We ran HSE06 on the (001) surface of SrGeSe3 (C2/m) (4.7 Å film) and found that its computed minimum direct band gap is 3.057 eV. When a neutral vacancy on the Hf sublattice (6-fold site) in Hf₃B₂Bi (P6₃/mmc, hexagonal) (36-atom host supercell, chemical potentials taken from the elemental phases) is calculated with r²SCAN+SOC (remark: doubtful: it includes the strain energy of another functional's geometry), the formation enthalpy is 8.4 eV. When TaNbAs₂Se₂ (C2/c, monoclinic) is calculated with PET-OMat-S (machine-learned potential), the enthalpy of formation is -0.6 eV per atom. We ran HSE06 on triiron aluminide (100) (I4/mmm, tetragonal) (10.0 Å thick film) (remark: doubtful: the run may have ended in a false, metastable or unconverged electronic or spin state) and found that its magnetic moment per atom is 2.1 μB/atom. We ran r2SCAN on a Sb dopant on a Pt site (next to 2 Cu and 10 Pt) in Pt₇Cu (Fm-3m, cubic) (1 out of 28) and found that its a-axis lattice constant is 7.832 Å, its average nearest-neighbor distance at the 12-coordinate dopant site is 2.783 Å and its ΔV/V (per-atom volumes) is 1.018 %. When HfZrCo₂Ni₂Zn₂ (P-4m2, tetragonal) is calculated with MS-B86bl, the density of states within about 0.4 eV of the Fermi energy is 0.701 states/eV per atom. We ran HSE06 on the neutral Xe interstitial in Y₃Fe₄Si₄ (I-43m, cubic) (33-atom host supercell, chemical potentials taken from the elemental phases) (remark: doubtful: it includes the strain energy of another functional's geometry) and found that its formation enthalpy is 9.2 eV. We ran LDA on Pd₄Se₃S₅ (P3m1, trigonal) (remark: doubtful: it includes the strain energy of another functional's geometry) and found that its enthalpy of formation is -0.4 eV per atom. We ran PBEsol on Ba₂LaAg₆ (10-10) (P6/mmm, hexagonal) (14.4 Å thick film) and found that its surface energy is 0.7 J m⁻². When InGa₅As₃Sb₃ (Cm, monoclinic) is calculated with PBEsol, the bulk elastic modulus is 57 GPa. When SrIrGe₃ (I4mm, tetragonal) is calculated with r2SCAN, the a-axis lattice constant is 4.477 Å and the lattice parameter c is 10.10 Å. We ran r²SCAN+rVV10+SOC on a neutral N interstitial in Ta5V5Si6 (Amm2) (32-atom cell) and found that its density of states within about 0.4 eV of the Fermi energy is 0.573 states/eV per atom.